Ta2NbC3(001) surface (#139) (13.3 Å film) was studied in PBEsol, where its calculated bandgap equals 0.00 eV. GaAlAs2(010) surface (#8) (4.0 Å film) was studied in MS2, where its calculated bandgap equals 1.94 eV.